Computed values

crystal	symmetry	system	functional	remark	result
alpha-Al2O3	R-3c	Ga on Al's site next to interstitial O, charge +1, spin 1/2, about C1 symmetry, nucleus: Ga with 5 O at 1.82 to 2.07 Å, part of the defect, 2.5 Å from the atom with the most spin	DD-PBE0 on HSE06 geometries	-	C_Q(⁶⁹Ga) 23.8 MHz; local spin population from Voronoi analysis -0.003 electrons
beta-Ga2O3	C2/m	N on O's site next to S on O's site, charge +3, at a 3-fold site of O, C1 symmetry, local vibrational mode: the only one, shared by the defect's N and S	HSE06 at r2SCAN's lattice	its lab check passed, but had no case like this	harmonic frequency calculated in the 80-atom host supercell with one k-point 916 cm^-1
the gas-phase protolysis WOF4 + CH3SH → WO(CH3S)F3 + HF	-	-	CCSD(T)//ωB97X-D3(BJ)	the same calculation in ωB97M-V missed its lab check on transition metals' reaction enthalpies	Δ_rH(298 K) 46.8 kJ/mol
GaP	-	gold-for-gallium substitution (Au_Ga), charge -1, spin 1/2, about Cs symmetry, nucleus: P with 3 Ga at 2.31 to 2.35 Å and 1 Au at 2.40 Å, 3.85 Å from the atom with the most spin, mean of 2 alike	DD-PBE0 on HSE06 geometries	the isotropic part lacks core polarization	isotropic ³¹P hyperfine coupling constant 47.3 MHz; axial hyperfine parameter b of phosphorus-31 (with A∥ = a + 2b) 29.6 MHz
monoclinic HfO2	-	pair made of a lanthanum-for-hafnium substitution and a niobium-for-hafnium substitution (La_Hf–Nb_Hf), lowest-energy structure taken separately for each charge	DD-r2SCAN	not checked against measurements	Ω_rel for q = -1 with E_F at the valence-band maximum 12.6 Å³; trace of the relaxation volume tensor for q = -1, E_F at the CBM 11.4 Å³
gas-phase proton-transfer reaction SnCl4 + HBr → SnBrCl3 + HCl	-	-	PBE0-D3(BJ)//ωB97X-D3(BJ)	the same calculation in ωB97M-V missed its lab check on activation energies	ΔH‡ (298 K, singlet path, vs. separated reactants) 52.5 kJ/mol
the reaction Sc(Me-amd)3* → Sc(CH3NC(CH3)NCH2)(Me-amd)2* + H* on Al/Sc-terminated Al3Sc(111) precovered with 3.4 C2H5 per nm²	-	2.03 nm² cell, Me-amd: N,N'-dimethylacetamidinate	RPBE//rev-vdW-DF2	-	transition-state level on the energy profile, with the gas-phase reactant as zero 3.78 eV; ΔE_TS relative to the clean surface (gas-phase reference for both) 2.38 eV
reaction Co(CH2CHCH2)(CO)3(g) + 1/2 H2(g) → Co(s) + CH3CHCH2(g) + 3 CO(g)	-	-	rev-vdW-DF2	this method missed its lab check, putting depositions too far uphill	reaction energy (electronic) 2.04 eV; Gibbs free energy of reaction at 200 °C and 1 bar partial pressure of each gas 0.13 eV; Gibbs free energy of reaction at 300 °C and 1 bar partial pressure of each gas -0.25 eV; Gibbs free energy of reaction at 400 °C and 1 bar partial pressure of each gas -0.62 eV
RhSi	P2_13	freestanding NW (wire axis ∥ [110], D = 0.44 nm), periodic Rh4Si4 cell of 8 atoms, current parallel to the wire, at 300 K	DFT (r2SCAN)	not checked against measurements; partly reconstructed from the ideal cut; magnetic here, unlike the bulk, perhaps spuriously; another spin state competes; another spin state is nearly tied, and may conduct very differently	ballistic conductance at E − E_F = -0.1 eV 1.37 G₀
Si(111), with one H on each top Si atom, then modified (added HCl: 3.5 per nm²)	-	recoil ejection of H from the surface, kick along the outward normal to the H atom, which has 1 H-Si bond to the surface and lies 0.20 Å below the highest atom, 1.15 nm² cell at 0 K	r2SCAN molecular dynamics	this method missed its lab check on differences between elements' cohesive energies; from the kinematics of one elastic head-on hit from behind, so not a sputtering threshold	lowest helium ion kinetic energy that can impart the threshold recoil 6.59 eV; lowest neon ion kinetic energy that can impart the threshold recoil 23.4 eV; lowest argon ion kinetic energy that can impart the threshold recoil 44.1 eV; lowest krypton ion kinetic energy that can impart the threshold recoil 90.2 eV; lowest xenon ion kinetic energy that can impart the threshold recoil 140 eV; minimum incident electron energy to transfer the threshold recoil energy 1.95 keV
amorphous mixed oxide of indium, gallium and zinc in the atomic proportions 1:2:1	-	Zn atom (bonded to 3 O and 1 H; to 4 O without the defect; 1.91 Å from the defect) at an O vacancy holding one H (charge -1; as H on metal; the missing O was bonded to 1 In, 1 Ga and 1 Zn; nearest metals In at 1.6 Å, Zn at 1.9 Å, Ga at 2.1 Å, Ga at 3.1 Å and Ga at 3.3 Å)	DFT (r2SCAN)	not checked against measurements; a learned potential made the glass; it may ionize in a larger cell; metals trap two of the electrons, and in HSE06 such forms are almost never as stable as charge +1; includes a lasting rearrangement of the glass; without the cell's charged background, about 0.2 eV higher per unit of positive charge; with the core hole its sign may differ	initial-state Zn 1s core-level binding energy shift relative to the Zn average in the defect-free film 0.52 eV; initial-state chemical shift of the Zn 1s XPS binding energy from the same atom's defect-free value 0.97 eV
m-HfO2(010) with TiN(001) top and bottom electrodes and 7.5 additional O atoms per nm²	-	Ti on Hf's site (2.9 Å into the monoclinic HfO2(010) from the electrode's outer plane; nearest its centre are Ti at 0.0 Å, O at 1.9 Å and O at 1.9 Å) in a stack	PBEsol on r2SCAN geometries	atoms' shifts narrowly missed their lab check; one small model of the interface	defect-induced Hf 4f core-level binding-energy shift without final-state effects, for an individual atom 3.3 Å from the defect centre 0.01 eV; defect-induced Ti 2p core-level binding-energy shift without final-state effects, for an individual atom 3.3 Å from the defect centre 0.02 eV; defect-induced O 1s core-level binding-energy shift without final-state effects, for an individual atom 3.5 Å from the defect centre -0.01 eV
aqueous cleavage of the Ge-Si bond of Ge(OH)-Si at a corner of a ten-atom cage cut from silicon and capped with H, as on a (111) face, with Si elsewhere (a cluster model of SiGe) by HF	-	microsolvated by 3 additional H2O, c(etchant) = 1 mol/L, direct path without an adduct	ωB97M-V/SMD//B3LYP-D4	this method missed its lab check	ΔE_el(separated reactants → reactant complex) -34.3 kJ/mol; TS ΔE_el vs. isolated reactants (Ge-F forming, Ge-Si breaking, 4 H transfers) 108.6 kJ/mol; electronic energy of the product complex relative to the isolated reactants -41.7 kJ/mol
3C-SiC	F-43m	copper-for-silicon substitution (Cu_Si), 3C polytype, charge -2, spin 1/2, about C1 symmetry, nucleus: C with 4 Si at 1.87 to 1.91 Å, 4.76 Å from the atom with the most spin, the higher in isotropic coupling's size of 2 such	r2SCAN on HSE06 geometries	-	local spin population from Voronoi analysis 0.020 electrons
an O vacancy near the interface of amorphous Al2O3 on amorphous SiO2	-	4.7 Å into the amorphous SiO2 from interface 1, at a site bonded to 2 Si	TASK	one site in one model; the carrier is trapped on other atoms nearby; its rebonding leaves an atom further out short of a bond; the same calculation in HSE06 missed its lab check	effective U for charge state +1 -1.93 eV
Ge(111) with every top Ge atom bearing a single H	-	etch step I(g) → I (on its neighbour Ge), with the surface's Ge-Ge parted (the first reaction of I• near the Ge-Ge back bond of (*Ge)GeI3; once the site has reacted with 2 HI), cell area 1.25 nm²	rev-vdW-DF2//r2SCAN+rVV10	not checked against measurements; without the halogen atom's spin-orbit coupling	pre-reaction adsorption energy, negative for a bound state -0.79 eV
tetragonal (P42/nmc) HfO2 with La on 6.25% of the cation sites and compensating vacancies on 1.56% of the O sites	-	clamped to the polar phase's (001) plane at 0% biaxial strain, in its own lowest orientation, one quasi-random Hf30La2O63 cell	r2SCAN+rVV10	not checked against measurements; the tetragonal cell is distorted, and is tetragonal only on average	theoretical electronic band gap (counting any defect levels) 4.6 eV
single Nb adatom at a densely packed step edge of Ni(100)	-	-	RPBE	the same calculation in r2SCAN+rVV10 missed its lab check on barriers; the adatom is metastable, as it's lower once it enters or rearranges the surface	hopping activation energy on the upper side of the step, on the terrace 0.941 eV; edge-diffusion activation barrier at the lower step edge (hop mechanism) 0.450 eV; hopping barrier for interlayer transport down the step, measured from the upper-edge site 1.672 eV; Ehrlich-Schwoebel (ES) barrier, hopping mechanism, as descent saddle minus terrace saddle 0.930 eV; descent saddle-point energy for the exchange mechanism, relative to the upper-edge adsorption site 0.393 eV; additional step-edge barrier for exchange descent, taken as descent saddle energy minus terrace saddle energy -0.349 eV
a-InGaZnO4 with 6.9 surface OH sites per nm²	-	band of the bend of OH bonded to Ga (the higher in wavenumber of 2 such; one mode per cell) at the reacting site before the step O-H* + TiCl4 → O-TiCl3* + HCl, simulation cell of 1.2 nm²	r2SCAN+rVV10	not checked against measurements; one small patch, and a learned potential made the glass	IR intensity per cell from the dynamic dipole normal to the surface 19 km/mol
anatase-phase TiO2 in which 1 Ga and 1 Sb replace Ti atoms in a cell of 16 formula units	-	zero-stress geometry in Pm, lowest-energy atomic arrangement found, directions of the perfect anatase cell, taking a ≤ b	r2SCAN+rVV10	this method missed its lab check	wavenumber of the soft transverse optical phonon polarised along a 253 cm^-1; ω_soft (E ∥ b) 252 cm^-1; frequency of the soft mode polarized along c 334 cm^-1; soft-mode fraction of the ionic dielectric constant along a 0.56; fractional soft-mode contribution to ε_ion along b 0.56; relative contribution of the soft mode to the lattice dielectric constant along c 0.39
o-phase Hf0.5Zr0.5O2(100) on an amorphous SiO2 layer	-	O atom (bonded to 1 Si at 1.65 Å, 1 Hf at 2.08 Å and 1 Zr at 2.31 Å; 3.2 Å from the defect's centre; 0.9 Å into the orthorhombic Hf0.5Zr0.5O2 from the interface) at an O vacancy (charge +2; 1.9 Å into the amorphous SiO2 from the interface) in a stack	PBEsol ΔSCF on HSE06 geometries	atoms' shifts narrowly missed their lab check; one small model of the interface; the alloy is an ordered stand-in; includes a wider rearrangement of the stack; atoms move off their sites; the defect has rebonded away from its first site	defect-induced shift in the O 1s binding energy of the same atom 1.30 eV; initial-state part of the defect-induced O 1s BE shift (same atom, with vs. without the defect) 0.68 eV; screening part of the defect-induced O 1s core-level shift (same atom, with vs. without the defect) 0.62 eV
hydrogenated amorphous silicon, with 10% H (modelled as H12Si108)	-	reaction Si-H + HBr → Si-Br + H2 of one molecule with one Si-H bond, mean over 2 typical bonds	r2SCAN on r2SCAN+rVV10 geometries	barely checked against measurements; a learned potential made the glass; probably about 0.2 eV too low, to judge by coupled cluster on molecules; the molecule may have easier ways to react	activation energy relative to the molecule's lowest-energy state next to the bond 0.13 eV
RuSi	Pm-3m	in tension along [211], other stresses relaxed	DFT-PBEsol	the same calculation in r2SCAN missed its lab check; in r2SCAN an instability sets in before the peak	ideal tensile strength σ_ideal at the first Cauchy stress maximum 23.6 GPa
amorphous mixed oxide of indium, gallium and zinc in the atomic proportions 1:4:1	-	O atom (bonded to 3 Ga; 3.34 Å from the defect) at interstitial H (charge -1; as H on metal; nearest metals Ga at 1.6 Å, Zn at 2.7 Å, Ga at 3.1 Å, Ga at 3.2 Å and Zn at 3.3 Å)	LAK on r2SCAN geometries	such values missed their lab check; a learned potential made the glass; usually not the lowest form at this charge	¹⁷O NMR quadrupolar coupling parameter C_Q 4.88 MHz
gas-phase dissociation TePhCl → TePh + Cl	-	-	r2SCAN-D4//ωB97X-D3(BJ)	not checked against measurements	D_0 2.56 eV
free-standing La2O3 (0001) thin film of 6 cation layers (hexagonal, P-3m1)	-	indexed on a 3.9 × 3.9 × 6.1 Å cell, 2×2 cell, bare, 1 Y for La per 53 Å² cell, dopants in the middle layers	r2SCAN+rVV10	not checked against measurements	average bond-vector change from doping in the 1-from-surface cation layer, both-face mean 0.03 Å; average bond-vector change from doping in the 2-from-surface cation layer, both-face mean 0.03 Å; average bond-vector change from doping in the 3-from-surface cation layer, both-face mean 0.10 Å
amorphous In-Zn oxide (In:Zn = 1:3)	-	O atom (bonded to 2 In and 2 Zn; 2.61 Å from the defect) at interstitial H (charge -1; as a hydroxyl; nearest metals Zn at 2.4 Å, Zn at 2.7 Å, Zn at 2.7 Å, In at 2.8 Å and In at 2.9 Å)	DFT (r2SCAN)	such values missed their lab check; a learned potential made the glass; it may ionize in a larger cell; metals trap two of the electrons, and in HSE06 such forms are almost never as stable as charge +1; includes a lasting rearrangement of the glass	¹⁷O NMR quadrupolar coupling parameter C_Q 2.76 MHz; EFG asymmetry parameter η 0.35
cubic In2O3	-	gold-for-indium substitution (Au_In), charge +1, spin 1/2, on the In site with 6 O at a mean 2.18 Å, about Ci symmetry, nucleus: In with 6 O at 2.12 to 2.27 Å, 3.38 Å from the atom with the most spin, mean of 2 alike	hybrid DFT (HSE06)	this charge is never the stable one; the isotropic part lacks core polarization	¹¹⁵In hyperfine A-tensor eigenvalue with the smallest absolute value -46.0 MHz; A(¹¹⁵In) principal value (second largest in magnitude) -48.7 MHz; ¹¹⁵In HFC tensor principal value of greatest magnitude -49.9 MHz
amorphous InGaO_x (In/Ga = 1/5)	-	Ga atom (bonded to 4 O; 3.35 Å from the defect) at an O vacancy holding one H (charge -1; as H on metal; the missing O was bonded to 1 In and 2 Ga; nearest metals Ga at 1.4 Å, Ga at 1.6 Å, In at 2.4 Å, Ga at 2.8 Å and Ga at 3.4 Å)	DFT (r2SCAN)	not checked against measurements; a learned potential made the glass; metals trap two of the electrons, and in HSE06 such forms are almost never as stable as charge +1; without the cell's charged background, about 0.2 eV higher per unit of positive charge; with the core hole its sign may differ	initial-state Ga 1s core-level binding energy shift relative to the Ga average in the defect-free film -0.69 eV; initial-state chemical shift of the Ga 1s XPS binding energy from the same atom's defect-free value 0.00 eV
clean ZrN(100) surface	-	ordered monolayer of the amine C6H7N (R-NH2 → RNH2*, R = phenyl), 4.77 molecules per square nanometre, with 2 in the computational cell	rev-vdW-DF2	-	average number of bonds formed with the substrate 1 per molecule; average N(molecule)–Zr(surface) bond distance 2.54 Å
O interstitial near the amorphous SiO2/monolayer MoS2 interface	-	0.2 Å into the monolayer MoS2 from interface 1, bonded to 1 S at charge 0, bonded to 1 S at charge -2	HSE06+D3(BJ)	one site in one model; one charge is only metastable; includes a wider rearrangement of the stack; not converged with the cell's size; a charge may be bound only by the small cell; this method missed its lab check	vertical -2 → -1 transition level above the valence band maximum of monolayer MoS2 2.16 eV; reorganisation energy released in charge state -1 after vertical charge transition from -2 0.23 eV; ΔQ = (Σ m_i ΔR_i²)^½ between charge states -1 and -2 2.8 amu^½ Å
reaction H2O* + O* → 2 OH* on Si-terminated HfSi(210) (axes b < c < a)	-	-	RPBE//rev-vdW-DF2	not checked against measurements	reaction energy for separately adsorbed reactants and products -0.06 eV